First-principles data

## monoclinic hafnium oxide, nitrogen interstitial (N_{i}), charge +2, spin 1/2, about C1 symmetry, nucleus: N with 2 O at 1.35 to 1.36 Å and 4 Hf at 2.40 to 2.93 Å, part of the defect and with the most spin
PBEsol on HSE06 geometries results
isotropic ¹⁴N hfcc: 26.4 MHz
nitrogen-14 anisotropic hyperfine parameter (A∥ − a)/2: 37.7 MHz
¹⁴N quadrupole coupling constant e²qQ/h: 5.04 MHz
site spin magnetisation (Voronoi-cell integration): 0.607 electrons

## amorphous In-Ga-Zn-O (In:Ga:Zn = 1:1:4), O atom (bonded to 1 Ga and 3 Zn; 2.70 Å from the defect) at an O vacancy (charge 0; the missing O was bonded to 1 In, 1 Ga and 2 Zn; nearest metals Ga at 1.6 Å, Zn at 1.7 Å, In at 2.4 Å, Zn at 2.6 Å and Zn at 3.3 Å)
r²SCAN results
remark: such values missed their lab check; a learned potential made the glass
¹⁷O NMR quadrupolar coupling parameter C_Q: -1.82 MHz
quadrupolar asymmetry parameter η_Q: 0.25

## indium nitride
PBEsol results
remark: the host's gap nearly or wholly closes in this functional
longitudinal force constant Φ_L(N–In) for the 4 In atoms nearest to N: 6.8 eV/Å²

## amorphous In-Ga-Zn-O (In:Ga:Zn = 1:3:2), Ga atom (bonded to 4 O; 3.64 Å from the defect) at an O vacancy holding one H (charge +1; as H on metal; the missing O was bonded to 3 Ga; nearest metals Ga at 1.7 Å, Ga at 2.0 Å, Ga at 2.2 Å, Ga at 3.5 Å and Ga at 3.5 Å)
r²SCAN results
remark: such values missed their lab check; a learned potential made the glass
⁷¹Ga NMR quadrupolar coupling parameter C_Q: 16.5 MHz
quadrupolar asymmetry parameter η_Q: 0.50

## the gas-phase ion-pair formation e⁻ + In(SH)2 → In(SH)⁺ + SH⁻ + e⁻
PBE0-D3(BJ)//ωB97X-D3(BJ) results
remark: not checked against measurements
thermochemical threshold at 0 K: 7.73 eV

## gas-phase dissociative ionization e⁻ + Si(nPr)F3 → Si(nPr)F2 + F⁺ + 2 e⁻
CCSD(T)//ωB97X-D3(BJ) results
remark: not checked against measurements
thermochemical threshold at 0 K: 24.44 eV

## beta-Si3N4 (space group P63/m), C on Si's site next to Mg on Si's site, charge 0, C1 symmetry, local vibrational mode: the highest of 4 found about its light atoms, mainly a stretch of N-C
RPBE at r2SCAN's lattice results
remark: further local modes may be missing
vibrational frequency in the harmonic approximation: 1451 cm-1

## TaNBr2 adsorbed on the N-terminated (10-11) surface of ε-TaN
RPBE//rev-vdW-DF2 results
remark: the same calculation in rev-vdW-DF2 missed its lab check
ΔE_form (ref. Ta(s), HBr(g), NH3(g), H2(g)): -4.42 eV

## isobutene adsorbed on hydroxylated α-Al2O3(0001), with 15.3 bridging OH per nm², coverage 0.73 per nm², intact
r2SCAN+rVV10 results
smallest interatomic distance between non-bonded adsorbate C and surface H atoms: 2.37 Å

## 2H-tungsten diselenide, tellurium substitutional on selenium (Te_{Se})
DD-RSH-CAM results
single stable charge state of the dopant: 0.00 e

## amorphous In-Zn oxide (In:Zn = 1:5), Zn atom (bonded to 4 O; to 5 O without the defect; 3.71 Å from the defect) at an O vacancy holding one H (charge +1; as H on metal; the missing O was bonded to 4 Zn; nearest metals Zn at 1.8 Å, Zn at 1.8 Å, Zn at 2.4 Å, Zn at 2.9 Å and Zn at 3.1 Å)
r²SCAN results
remark: such values missed their lab check; a learned potential made the glass
⁶⁷Zn C_Q: 25.1 MHz
quadrupolar asymmetry parameter η_Q: 0.73

## silicon carbide (space group P6_3mc), Si_i at the 90° C-core Shockley partial in the basal plane, 4H polytype, Burgers vector 1/3⟨1-100⟩, line along ⟨11-20⟩, glide plane (0001), core structure: glide set, with the double-period reconstruction, one defect per 12.3 Å of line
r²SCAN results
remark: this method missed its lab check in Si
segregation energy from the bulk (charge state +2) to the dislocation core (charge state +1), Fermi level at mid-gap, sign chosen so that positive means attraction: 5.55 eV
dislocation binding energy of the defect with charge +2, positive if attractive: 4.89 eV
dislocation binding energy of the defect with charge +1, positive if attractive: 6.35 eV
dislocation binding energy of the defect with charge 0, positive if attractive: 6.59 eV

## InGaZnO4 in the amorphous state, reaction In-O + H2O → In-OH + H-O of one molecule with one In-O bond, at one 2.19 Å bond picked as typical, with the attacked In bonded to 6 O, and the leaving O to 4 In at angles of 108°, 112° and 139° to the bond
r2SCAN+rVV10 results
remark: a learned potential made the glass
computed supercell bandgap at the Γ point prior to insertion of the molecule: 1.49 eV
computed E_g (supercell, Γ, pre-reaction complex): 1.51 eV

## Rh(CH2CHCHCH2)Cp adsorbed on Rh(211)
rev-vdW-DF2 results
remark: this method missed its lab check on binding energies
harmonic Gibbs free energy of adsorption at 10 Pa and 200 °C: -2.57 eV
harmonic Gibbs free energy of adsorption at 10 Pa and 300 °C: -2.29 eV
harmonic Gibbs free energy of adsorption at 10 Pa and 400 °C: -2.02 eV

## gas-phase dissociation GeMeBr3 → GeMeBr2 + Br
r2SCAN-D4//ωB97X-D3(BJ) results
remark: not checked against measurements
BDE(0 K): 3.30 eV

## gas-phase reaction AuMe3(C2Me2) → AuMe3 + butyne, C2Me2: 2-butyne, butyne: 2-butyne
r2SCAN-D4//PBE0-D3(BJ) results
remark: this method missed its lab check
bond dissociation enthalpy (BDE) at 298 K: 90.0 kJ mol⁻¹

## ruthenium (space group P6_3/mmc), Al_Ru-H_i pair, 96-site supercell
RPBE on rescaled r2SCAN geometries results
remark: not checked against measurements
E_bind for the most energetically favourable geometry found (positive if bound): 0.057 eV

## Si(100)-(2×1):Br with one Br on each dimer atom, etch step (*Si)2(*SiBr)SiBr + HBr(g) → (*Si)2SiBr2 + *SiHBr (HBr breaking the Si-Si dimer bond), 1.18 nm² cell
RPBE//r2SCAN+rVV10 results
remark: not checked against measurements
energy of adsorption before the reaction step (negative if bound): 0.06 eV
E(product) − E(separated reactants): 1.51 eV

## bare Cu(111) versus methylated amorphous SiO2 (a model of SiOCH), with 2.8 Si-CH3 and 1.4 OH per nm², initial uptake of TaCl5 with no inhibitor, precursor at 10 Pa
transition-state theory on optB88-vdW//r2SCAN+rVV10 (no better than guessing on published processes) results
remark: r2SCAN+rVV10 missed its lab check on sticking probabilities; first steps on ideal surfaces, not a film's selectivity; one patch of a glass that a learned potential made; the limits are for a further step that takes 1 s or no time; the slab may have a lower form; this approach missed its lab check on selectivity
lower estimate of log10 of the relative uptake rate, Cu(111) vs. SiOCH, at T = 250 °C: -4.2
lower estimate of log10 of the relative uptake rate, Cu(111) vs. SiOCH, at T = 400 °C: -6.0
lower estimate of log10 of the relative uptake rate, Cu(111) vs. SiOCH, at T = 550 °C: -7.1
log10(uptake rate on Cu(111) / uptake rate on SiOCH) at 250 °C, upper limit: 0.6
log10(uptake rate on Cu(111) / uptake rate on SiOCH) at 400 °C, upper limit: 1.3
log10(uptake rate on Cu(111) / uptake rate on SiOCH) at 550 °C, upper limit: 1.6

## gas-phase reaction e + HfH2Cl2 → HfHCl2 + H⁺ + 2e
ωB97M-V//ωB97X-D3(BJ) results
remark: not checked against measurements
thermochemical threshold at 0 K: 16.78 eV

## bare Cu(111), F atom (bonded to 3 Cu of the surface) of reacted ClF (split into F (on Cu) and Cl (on Cu)), coverage 1.14 per nm²
RPBE ΔSCF on r2SCAN+rVV10 geometries results
remark: not checked against measurements; other products may be lower
ΔE_B(F 1s) relative to Cl-bonded F in ClF gas with the surface's pre-adsorption work function added: -6.64 eV

## the gas-phase dissociative electron attachment e⁻ + NiI2 → NiI + I⁻
ωB97M-V//ωB97X-D3(BJ) results
remark: not checked against measurements
thermochemical threshold at 0 K: -0.70 eV

## ZrO2:Si (6.25 cat%) in the monoclinic P21/c phase, clamped to the polar phase's (001) plane at +1% biaxial strain, in its own lowest orientation, one quasi-random Zr30Si2O64 cell
HSE06 on r2SCAN+rVV10 geometries results
remark: not checked against measurements
computed band gap (counting any defect levels): 5.46 eV

## gaseous Cr(PF3)2, name: bis(trifluorophosphine)chromium
ωB97M-V without VV10//ωB97X-D3(BJ) results
total dipole moment: 4.36 D